Simulation summary

Calculations on a free-standing Hf0.5Zr0.5O2 slab (parent phase: polar orthorhombic Pca21, orientation: (001), cation layers: 6) (polar axis c, Hf and Zr in alternate planes, with 1 × (3 O replaced by 2 N) on each face per 26 Å² cell, faces named by its polarization as cut) with PBEsol on r2SCAN+rVV10 geometries (remark: not checked against measurements) yield an E_rel of the parent crystal (reference: bulk monoclinic P21/c) of 55.8 meV per cation. Calculations on a free-standing ZrO2 slab (parent phase: polar orthorhombic Pca21, orientation: (011), cation layers: 3) (bulk P ∥ c, clean slab, +/− faces set by P as cut) with one-shot HSE06 on r2SCAN+rVV10 orbitals and geometries (remark: not checked against measurements) yield an E_rel of the parent crystal (reference: bulk monoclinic P21/c) of 62.4 meV per cation. Calculations on a free-standing HfO2 slab (parent phase: polar orthorhombic Pca21, orientation: (001), cation layers: 6) (polar c axis, 1 O replaced by NH per 26 Å² cell on each surface, faces labeled by the as-cut polarization) with LDA on r2SCAN+rVV10 geometries (remark: not checked against measurements) yield an E_rel of the parent crystal (reference: bulk monoclinic P21/c) of 48.6 meV per cation.